With DFT-HSE06, we obtain for BeSiSe<sub>3</sub> (P4<sub>2</sub>/mnm) a computed direct band gap of 2.87 eV.
Calculations on IrFeTi<sub>2</sub>Sb<sub>2</sub> (R3m) with DFT-r2SCAN (remark: the magnetic order is undecided) yield a total magnetic moment per atom of 0.16 μB/atom.
With DFT-r2SCAN, we obtain for ReFeLaO<sub>6</sub> (C2/c) a theoretical density of 6.84 g/cm3, a cohesive energy of the solid of 5.96 eV atom⁻¹ and a Fermi-level density of states of 0.195 per eV per atom.
With DFT-r2SCAN, we obtain for SnAlCuS<sub>4</sub> (I-4) an average volume per atom of 21.8 Å^3/atom.